conversion of CH$_{3}$C(O)OOH and SiF$_{2}$(SiH$_{3}$)$_{2}$ to CH$_{3}$COOH and SiF$_{2}$(SiH$_{3}$)(OSiH$_{3}$) in an aqueous medium, 1 M undissociated species in pure water, implicit solvent only / PBE0-D3(BJ)/SMD//B3LYP-D4 (remark: checked against only a few measurements) / Gibbs energy of reaction at 25 °C: -524.6 kJ/mol
conversion of NH$_{2}$OH and Si$_{2}$H$_{6}$ to SiH$_{3}$(ONH$_{2}$) and SiH$_{4}$ in an aqueous medium, 1 M undissociated species in pure water, implicit solvent only / r2SCAN-D4/SMD//B3LYP-D4 (remark: checked against only a few measurements) / Gibbs energy of reaction at 25 °C: -66.4 kJ/mol
conversion of NH$_{2}$OH and Si(NH$_{2}$)$_{3}$(NHSiH$_{3}$) to Si(NH$_{2}$)$_{3}$(ONH$_{2}$) and SiH$_{3}$(NH$_{2}$) in an aqueous medium, 1 M undissociated species in pure water, implicit solvent only / PBE0-D3(BJ)/SMD//B3LYP-D4 (remark: checked against only a few measurements) / Gibbs energy of reaction at 25 °C: -22.9 kJ/mol
aqueous reaction CH6O6Si4 (SMILES C[Si]12O[SiH]3O[SiH](O[SiH](O3)O1)O2) + HF → CH7FO6Si4 (SMILES C[Si]1(F)O[SiH]2O[SiH](O)O[SiH](O2)O1), 1 M undissociated species in pure water, implicit solvent only / LC-ωPBE-D3(BJ)/SMD//B3LYP-D4 (remark: checked against only a few measurements; the continuum hydrates HF too weakly) / Gibbs energy of reaction at 25 °C: -71.8 kJ/mol
conversion of H$_{2}$O$_{2}$ and In(OH)$_{2}$(PH$_{2}$)(H$_{2}$O) to H$_{2}$O and In(OH)$_{2}$(OPH$_{2}$)(H$_{2}$O) in an aqueous medium, 1 M undissociated species in pure water, implicit solvent only / PBE0-D3(BJ)/SMD//B3LYP-D4 (remark: checked against only a few measurements) / Gibbs energy of reaction at 25 °C: -282.3 kJ/mol
aqueous reaction HF + H8O12Si4 (SMILES O[Si]1(O)O[Si](O)(O)O[Si](O)(O)O[Si](O)(O)O1) → Si(OH)3(OSi(OH)2(OSi(OH)2(OSiF(OH)2))), 1 M undissociated species in pure water, implicit solvent only / r2SCAN-D4/SMD//B3LYP-D4 (remark: checked against only a few measurements; the continuum hydrates HF too weakly) / Gibbs energy of reaction at 25 °C: -22.0 kJ/mol
H$_{3}$PO$_{4}$ + Sn(OH)$_{3}$(OSi(OH)$_{3}$) → Sn(OH)$_{3}$(OP(O)(OH)$_{2}$) + Si(OH)$_{4}$ (aqueous phase), 1 M undissociated species in pure water, implicit solvent only / PBE0-D3(BJ)/SMD//B3LYP-D4 (remark: checked against only a few measurements) / Gibbs energy of reaction at 25 °C: -11.4 kJ/mol
aqueous reaction HOOCCOOH + Zn(OH)(OZn(OH)(H2O)2)(H2O)2 → Zn(OH)(OC(O)(C(O)(OH)))(H2O)2 + Zn(OH)2(H2O)2, 1 M undissociated species in pure water, implicit solvent only / ωB97M-V/C-PCM//B3LYP-D4 (remark: checked against only a few measurements) / Gibbs energy of reaction at 25 °C: 18.4 kJ/mol
conversion of HCl and Si(NH$_{2}$)(NHSiH$_{3}$)$_{3}$ to NH$_{3}$ and SiCl(NHSiH$_{3}$)$_{3}$ in an aqueous medium, 1 M undissociated species in pure water, implicit solvent only / r2SCAN-D4/SMD//B3LYP-D4 (remark: checked against only a few measurements) / Gibbs energy of reaction at 25 °C: -50.2 kJ/mol
transformation of Sn(OH)$_{3}$(OSi(OH)$_{3}$) into Si(OH)$_{4}$ and Sn(OH)$_{4}$ by reaction with H$_{2}$O under aqueous conditions, 1 M undissociated species in pure water, implicit solvent only / PBE0-D3(BJ)/SMD//B3LYP-D4 (remark: checked against only a few measurements) / Gibbs energy of reaction at 25 °C: -5.8 kJ/mol
conversion of H$_{2}$O and SiH$_{3}$(NHSiH$_{3}$) to SiH$_{3}$(NH$_{2}$) and SiH$_{3}$(OH) in an aqueous medium, 1 M undissociated species in pure water, implicit solvent only / ωB97M-V/SMD//B3LYP-D4 (remark: checked against only a few measurements) / Gibbs energy of reaction at 25 °C: -29.9 kJ/mol / electronic energy of reaction: -19.2 kJ/mol
the aqueous reaction HCl + SiH(SiH3)3 → H2 + SiCl(SiH3)3, undissociated molecules at 1 mol/L in pure water, no explicit solvent / r2SCAN-D4/SMD//B3LYP-D4 (remark: checked against only a few measurements) / Gibbs energy of reaction at 25 °C: -59.1 kJ/mol
the aqueous reaction Cl2 + Ga(OH)2(AsH2)(H2O) → AsH2Cl + GaCl(OH)2(H2O), undissociated molecules at 1 mol/L in pure water, no explicit solvent / LC-ωPBE-D3(BJ)/SMD//B3LYP-D4 (remark: checked against only a few measurements) / Gibbs energy of reaction at 25 °C: -280.0 kJ/mol
the aqueous reaction H2O2 + SiH(GeH3)(SiH3)2 → H2O + SiH(GeH3)(SiH3)(OSiH3), undissociated molecules at 1 mol/L in pure water, no explicit solvent / ωB97M-V/SMD//B3LYP-D4 (remark: checked against only a few measurements) / Gibbs energy of reaction at 25 °C: -479.7 kJ/mol / electronic energy of reaction: -494.3 kJ/mol
conversion of HF and GaCl$_{2}$(AsH$_{2}$)(H$_{2}$O) to AsH$_{3}$ and GaFCl$_{2}$(H$_{2}$O) in an aqueous medium, 1 M undissociated species in pure water, implicit solvent only / ωB97M-V/C-PCM//B3LYP-D4 (remark: checked against only a few measurements) / Gibbs energy of reaction at 25 °C: -29.4 kJ/mol
conversion of H$_{3}$PO$_{4}$ and Ga(OH)$_{2}$(AsH$_{2}$)(H$_{2}$O) to P(O)(OH)$_{2}$(OGa(OH)$_{2}$(H$_{2}$O)) and AsH$_{3}$ in aqueous medium, 1 M undissociated species in pure water, implicit solvent only / ωB97M-V/SMD//B3LYP-D4 (remark: checked against only a few measurements) / Gibbs energy of reaction at 25 °C: -39.3 kJ/mol / electronic energy of reaction: -46.7 kJ/mol